Calculated properties

* MoSSe (space group P-6m2), ordered, space group P-6m2, 5% unlike pairs: DFT (LDA) (remark: doubtful: it includes the strain energy of another functional's geometry) configurational energy relative to the ordered P-6m2 structure containing 30% unlike pairs -0.968 meV atom⁻¹
* Ga2TeSe (space group P-6m2), P-6m2 order with 35% unlike pairs: PBE+D3(BJ) configurational energy relative to the ordered P-6m2 structure containing 30% unlike pairs 0.447 meV atom⁻¹
* NbSSe (space group P-6m2), P-6m2 order with 5% unlike pairs: DFT-PBE (remark: doubtful: it includes the strain energy of another functional's geometry) configurational energy relative to the ordered P-6m2 structure containing 30% unlike pairs -3.239 meV atom⁻¹